Computed values

| Compound | Case | Functional | Remark | Quadrupole coupling C_Q of ¹⁷O [MHz] |
|---|---|---|---|---|
| a-InGaZnO$_{4}$ (cooling rate 3 K/ps) | O atom (bonded to 2 In, 1 Ga and 1 Zn at 1.84 to 2.34 Å), quenched, defect-free, sample ID 4 | r2SCAN with semicore states | such values missed their lab check; a learned potential made the glass; the sign means little, as η is near 1 | -2.28 |